Computed values

formula & space group & theory & mean atomic volume [Å³ per atom] \\
\hline
monoclinic VMnP$_{8}$ & C2 & r²SCAN+rVV10 & 15.2 \\
tetragonal ScIrInAl$_{4}$ & P4/mmm & r2SCAN & 17.9 \\